lanthanum diselenide in Pma2, substitutional I on the Se site (I_Se) (site 1 of 4), 1-in-16 replacement; r2SCAN; lattice constant a: 8.608 Å; lattice constant b: 4.338 Å; lattice constant c: 8.602 Å; mean distance from the doped site to its 5 nearest neighbours: 3.313 Å; change in volume per atom: 1.782 %
F6 Mg1 Mo1 in C2/m, substitutional S on the F site (S_F) (site 1 of 2), 1-in-24 replacement; HSE06+D3(BJ) (remark: doubtful: it includes the strain energy of another functional's geometry); substitution energy: 4.2 eV
Nb1 Sn2 in I4/mcm; PBEsol; elastic constant C33: 176.0 GPa; elastic constant C44: 52.48 GPa; Poisson's ratio (Hill average): 0.278; longitudinal speed of sound in a polycrystal: 4.657 km/s; transverse speed of sound in a polycrystal: 2.581 km/s; elastic Debye temperature: 306.0 K
Ge1 Pd2 Pt2 Si1 in Imma; r2SCAN; volume: 15 Å³/atom
Al4 Fe5 Si1(110) surface in P4/mmm, 8.0 Å thick film; vdW-DF2; density of states within about 0.2 eV of the Fermi level: 0.968 states/eV per atom; spin polarisation near the Fermi level: -48.24 %; largest spin moment on one atom: 1.810 μB
Au2 Ba1 In1 Sn1(110) surface in P4/nmm, 7.3 Å thick film; PBEsol; work function: 3.6 eV
cubic palladium diselenide, substitutional Lu on the Pd site (Lu_Pd), 1-in-8 replacement; LDA; density of states within about 0.4 eV of the Fermi level: 0.572 states/eV per atom
Cu5Zn2Al, (100) film, about 7 Å thick ({110} on the underlying tetragonal axes), with Ga for the outermost Al; PBEsol (remark: doubtful); density of states within about 0.2 eV of the Fermi level: 0.381 states/eV per atom
tetragonal barium peroxide; HSE06; lattice constant a: 3.805 Å; lattice constant c: 6.857 Å; density: 5.664 g/cm³; mean distance to the nearest neighbour: 1.872 Å; mean distance from Ba to its 10 nearest neighbours: 2.770 Å; vs experiment: a = 3.806, c = 6.841 Å (C11), density = 5.43 g/cm³ (tetragonal)
TiCoNi4Al4 in Cm, (010) surface, 8.1 Å film; vdW-DF2 (remark: doubtful: it includes the strain energy of another functional's geometry); surface energy: 1.3 J/m2
Pd9AuSn2 in P4/mmm, neutral Au-on-Sn antisite, 24-atom cell; r2SCAN; mean outward shift of the defect site's first shell of neighbours: 0.009 Å; largest shift of a host atom: 0.024 Å
rhombohedral perovskite lanthanum aluminate, substitutional Cd on the La site (Cd_La), 1-in-8 replacement; HSE06; computed widest gap near the Fermi level: 5.383 eV; computed gap between filled and empty levels: 0.000 eV; vs experiment: undoped LaAlO3 (perovskite, R-3c): band gap = 5.6 eV
hexagonal tungsten disilicide in P6222, substitutional As on the W site (As_W), 1-in-9 replacement; LDA (remark: doubtful: it includes the strain energy of another functional's geometry); substitution energy: 4.3 eV
Cl2 H12 O6 Sr1 in P321, substitutional Te on the Cl site (Te_Cl), 1-in-4 replacement; r2SCAN; net spin moment of the cell: 1 μB; largest spin moment on one atom: 0.400 μB
Au1 Ni1 Y1(001) surface in P21/c, 13.7 Å thick film; LDA; density of states within about 0.2 eV of the Fermi level: 0.672 states/eV per atom
NiAs-type ScTe in P63/mmc, (11-20) surface, 18.2 Å film; r2SCAN; mean distance to the nearest neighbour: 2.906 Å; distance between the film's outermost nuclei: 17.05 Å; shortest distance between two atoms: 2.813 Å
L21 TaCo2Al, substitutional Bi on the Ta site (Bi_Ta), 1-in-8 replacement; r²SCAN+rVV10; substitution energy: 3.4 eV
C1 Fe3 Zn1 in Pm-3m, substitutional Au on the Zn site (Au_Zn), 1-in-8 replacement; PBEsol (remark: doubtful); net spin moment of the cell: 33.55 μB
Au1 P1 Sr1, slab cut parallel to the (100) plane, thickness ≈ 8 Å, indices referred to the ordered cell, Ag substituted for the outermost Au; HSE06; work function: 3.1 eV
Bi1 Cu3 S4(110) surface in Pmn21, 9.9 Å thick film; BEEF-vdW; computed band gap: 0.0 eV
Ge3Si2C in P3m1, (11-20) surface, 3.7 Å film; GAM; electron affinity: 4.1 eV
N4 Nb3 V1(11-20) surface in P3m1, 4.7 Å thick film; r2SCAN; mean distance to the nearest neighbour: 1.947 Å; distance between the film's outermost nuclei: 3.372 Å; shortest distance between two atoms: 1.845 Å
Nb3 Zn1 in Pm-3n, substitutional Ga on the Zn site (Ga_Zn), 1-in-8 replacement; PBEsol; substitution energy: -0.9 eV
CuBi3O6 in P2/m, (110) surface, 12.6 Å film; r2SCAN; ionization energy: 5.4 eV
Co3 Ir3 Mn3 Pb1 Si2 in Imm2; PBEsol; density: 12.69 g/cm³; mean distance to the nearest neighbour: 2.461 Å; lattice constant a: 3.931 Å; lattice constant b: 11.83 Å; lattice constant c: 6.649 Å; mean distance from Pb to its 8 nearest neighbours: 2.732 Å
Hg2 O4 Sr1 Zn1 in P2/m; PBEsol (remark: doubtful); hole mass (harmonic mean over directions): 1.159 m_e
K2 Na1 Nb1 Se4, slab cut parallel to the (100) plane, thickness: approx. 12 Å, indexing: ordered cell; r2SCAN; electron affinity: 4.0 eV
NiSnSb in R-3m; r2SCAN; energy of formation: -0.1 eV/atom
BaPt2Zn4 in P42/mnm, (100) surface, 7.9 Å film; MACE-MPA-0 (machine-learned potential); surface energy: 0.9 J/m2
Ag12 Ba1 Sr2 in Fmmm; PBEsol; computed band gap: 0.0 eV
Ag2 Au2 Ga1 Sn7 in P1, middle pair; PBEsol; lattice constant a: 9.179 Å; lattice constant b: 9.300 Å; lattice constant c: 9.299 Å; shortest distance between the two Ga atoms: 4.557 Å
Co8 Ti1 in I4/mmm; PBEsol; density of states within about 0.4 eV of the Fermi level: 1.156 states/eV per atom; spin polarisation near the Fermi level: -52.77 %; largest spin moment on one atom: 1.375 μB